First-principles data

Crystal; Space group; System; Functional; Remark; Result
Cu2HgO4; I41/amd; -; r²SCAN; -; "rms vibrational amplitude of copper along a single axis at T = 0 K 0.042 Å; rms vibrational amplitude of mercury along a single axis at T = 0 K 0.043 Å; rms vibrational amplitude of oxygen along a single axis at T = 0 K 0.058 Å"
AgZnAsO4; I-4; -; r²SCAN; -; single-crystal elastic constant C16 1.2 GPa
PbCuAsO4; P-1, no. 2; T/K = 600; r²SCAN; -; "lattice heat conductivity 0.98 W m-1 K-1; isotopically pure κph 0.98 W m-1 K-1; lattice thermal conductivity at a grain size of 100 nm 0.86 W m-1 K-1; phonon thermal diffusivity 0.39 mm²/s; CV/V 2.49 MJ/(m³ K); heat-capacity-weighted mean anharmonic linewidth relative to frequency (%) 6.4"
NdZnAsO; P4/nmm, no. 129; -; r2SCAN with spin–orbit coupling; The undoped crystal's own electrons and holes change the coefficient by 10 μV/K or more up to 10¹⁸ per cm³ at 900 K, and the second set's often at heavier doping and lower temperature too. Those values hang on the gap, and on giving electrons and holes the same relaxation time. r2SCAN usually makes a gap too narrow. In the DFT code and without spin-orbit coupling, HSE06 gives these bands a gap of 1.61 eV; "intrinsic carrier concentration at 600 K 9.3e+14 cm^-3; intrinsic carrier concentration at 900 K 6.7e+16 cm^-3"
AgBSe2; C2/c, no. 15; -; r²SCAN; has imaginary modes; "wavenumber of the most imaginary phonon mode -36 cm^-1; maximum phonon frequency 708 cm^-1"
LiMg2Ga; Fm-3m, no. 225; -; r2SCAN with spin–orbit coupling; The undoped crystal's own electrons and holes change the coefficient by 10 μV/K or more up to 10²¹ per cm³ at 300 K, up to 10²¹ at 600 K and up to 10²¹ at 900 K, and the second set's often at heavier doping and lower temperature too. Those values, of which some even have their sign reversed, hang on the overlap, and on giving electrons and holes the same relaxation time. r2SCAN can close a real gap. HSE06 gives these bands no gap; "undoped Seebeck coefficient α at 300 K (scattering rate ∝ DOS) 6 uV/K; undoped Seebeck coefficient α at 600 K (scattering rate ∝ DOS) 11 uV/K; undoped Seebeck coefficient α at 900 K (scattering rate ∝ DOS) 15 uV/K"
BYF; C2/m, no. 12; -; r²SCAN; -; static relative permittivity 10
AsS2; P2_1, no. 4; -; r2SCAN+rVV10 and r2SCAN; signs depend on the cell's orientation; "piezoelectric constant e14 0.01 C/m2; piezoelectric constant e16 0.00 C/m2; piezoelectric constant e21 0.03 C/m2; piezoelectric constant e22 -0.10 C/m2; piezoelectric constant e23 -0.03 C/m2; piezoelectric constant e25 -0.01 C/m2"
HgCdSe2; Cm, no. 8; positive charge carriers (holes); HSE06 with spin–orbit coupling; -; "largest ratio of power factor to scattering time at 300 K 6.5 ×10¹⁰ W/(m K² s); largest ratio of power factor to scattering time at 600 K 23 ×10¹⁰ W/(m K² s); largest ratio of power factor to scattering time at 900 K 43 ×10¹⁰ W/(m K² s)"
Mg7Si8O22(O2); C2/m; holes; HSE06 with spin–orbit coupling; The holes are so heavy that they may hop rather than move in bands, which the calculation assumes; "thermoelectric power at 900 K and a carrier density of 1e+18 cm⁻³ 724 uV/K; thermoelectric power at 900 K and a carrier density of 1e+19 cm⁻³ 527 uV/K; thermoelectric power at 900 K and a carrier density of 1e+20 cm⁻³ 326 uV/K"
YBiSe3; P21/m; at 300 K; r2SCAN+rVV10; -; "frequency at which the normalised accumulated lattice thermal conductivity for 100 nm crystallites reaches 50% 38 cm^-1; frequency at which the normalised accumulated lattice thermal conductivity for 100 nm crystallites reaches 90% 129 cm^-1"
Sr2Ca6Ir; Fm-3m; -; r²SCAN; -; "temperature coefficient of resistivity at 300 K 0.35 % per K; resistivity ρ at T = 77 K 5.1 μΩ cm; ρ_wire (8 nm, 300 K, best of three axes) 61 μΩ cm; current-weighted average electron MFP ⟨ℓ⟩ at 300 K 13 nm; Drude relaxation time at 300 K 31 fs; electronic thermal conductivity κe at 300 K estimated using the Wiedemann-Franz law 29 W m-1 K-1"
ScPSe3S; P-1, no. 2; -; HSE; -; "high-frequency relative permittivity 6.11; n 2.47; birefringence Δn 0.485; reflectance in the transparent region below the gap 0.180; electronic polarisability 22.3 Å³ per formula unit"
SrAg2Si2; I4/mmm, no. 139; -; r²SCAN; -; "maximum phonon frequency 409 cm^-1; mean vibrational frequency 163 cm^-1; Debye temperature ΘD based on the mean phonon frequency ⟨ω⟩ 312 K; widest phononic band gap 135 cm^-1; E_ZPE 30.3 meV atom⁻¹; specific heat at constant volume at 298 K 0.325 J/(g K)"
ZrVO4; P2/c, no. 13; T/K = 300; r2SCAN+U; -; "frequency at which the normalised accumulated lattice thermal conductivity for 100 nm crystallites reaches 50% 126 cm^-1; frequency at which the normalised accumulated lattice thermal conductivity for 100 nm crystallites reaches 90% 352 cm^-1"
orthorhombic perovskite NaCoF3; -; T/K = 300; r2SCAN+U; -; "median mean free path of heat-carrying phonons 7.3 nm; median group speed of heat-conducting phonon modes 2.5 km s⁻¹; median lifetime of the phonons responsible for heat conduction 2.6 ps"